compound  method  remark  AR [fΩ m²]  average probability of electron reflection [%]  ballistic Landauer conductance per unit area [×10¹⁵ S/m²]
[1-100](22-43) symmetric tilt GB (tilt axis, then GB plane) in hcp Zr  LAK + Landauer transport  the same calculation in r2SCAN missed its lab check; may depend on the cell's size  2.77  57.4  0.2075